Calculated properties

ordered Ga₀.₁₂₅Al₀.₈₇₅N [#8], Al-site Au, alloy with ordered site occupancy, 2a crystallographic site with 4 adjacent nitrogen atoms, 1.90 Å away on average; G0W0@r2SCAN + r2SCAN relaxation energies (remark: spin-orbit coupling matters here, and is left out; less sure for a partly filled d or f shell; the host's gap may be too narrow; not converged with the cell's size; not checked against measurements); (2-/1-) double acceptor level above the valence band: 3.04 eV
the transition state of the gas-phase protolysis Ti(CH3CH(CH3)O)4 + HCOOH → Ti(CH3CH(CH3)O)3(HCOO) + CH3CH(CH3)OH, singlet path; ωB97X-D3(BJ); r(Ti–O) for the bond being broken: 1.96 Å; MBO of the breaking Ti–O bond: 0.57; r(H–O) for the bond being broken: 1.15 Å; MBO of the breaking H–O bond: 0.63; forming Ti–O bond length: 2.27 Å; Ti–O Mayer bond order (forming bond): 0.29
a Ga vacancy near the interface of amorphous Al2O3 on β-Ga2O3(-201), 2.3 Å into the β-Ga2O3 from interface 1; HISS (remark: one site in one model; a metastable level in HSE06; includes a wider rearrangement of the stack; the same calculation in HSE06 missed its lab check); (+1/0) defect level above E_V of β-Ga₂O₃: 2.31 eV; (0/-1) defect level above E_V of β-Ga₂O₃: 1.74 eV
amorphous In-Ga-Zn oxide (In:Ga:Zn = 1:4:1), O atom (bonded to 3 Ga; 2.80 Å from the defect) at an O vacancy holding one H (charge -1; as H on metal; the missing O was bonded to 1 In, 2 Ga and 1 Zn; nearest metals Ga at 1.7 Å, Zn at 2.1 Å, In at 2.3 Å, Ga at 2.6 Å and Ga at 3.4 Å); HSE06 on r2SCAN geometries (remark: such values missed their lab check; a learned potential made the glass; metals trap two of the electrons, and in HSE06 such forms are almost never as stable as charge +1; includes a lasting rearrangement of the glass); oxygen-17 quadrupolar coupling C_Q: 6.37 MHz